DFT results

formula, system, functional, remark, result
bare InP(110), "reaction In(CH3)3(g) → In(CH3)2* + CH3* (dissociative adsorption; In(CH3)2 goes to the P atom and CH3 to the In atom) at two top atoms that face each other across a trough (bare In and bare P), calculated in a cell of 1.47 square nanometers", r²SCAN+rVV10, the saddle covers only a later part of the step; the saddle may be that of another motion, zero-point correction to the activation barrier (from the start of the path) -0.01 eV; zero-point energy correction to the transition-state energy relative to the separated reactants 0.01 eV
"hydroxylated α-cristobalite SiO2(101) (single silanols, 4.9 OH/nm²)", "reaction Y-O-H* + LaCp3 → Y-O-La(C5H5)2* + CpH (next cycle's ligand exchange; following O-H* + YCp3 → O-Y(C5H5)2* + CpH and then O-Y(C5H5)2* + H2O → O-Y(C5H5)(OH)* + CpH and then O-Y(C5H5)(OH)* + H2O → O-Y(OH)2* + CpH; the grafted Y is bonded to three O and one OH of the surface), calculated in a cell of 1.63 square nanometers", r²SCAN+rVV10, "a surface group had already gained or lost an atom, unlike in the equation; the starting fragment isn't quite the equation's", ZPE correction to the activation energy relative to the adsorbed state -0.09 eV; zero-point energy correction to the transition-state energy relative to the separated reactants -0.07 eV; zero-point correction to the adsorption energy of the unreacted molecule 0.01 eV; vibrational zero-point energy of the separated products relative to the separated reactants 0.01 eV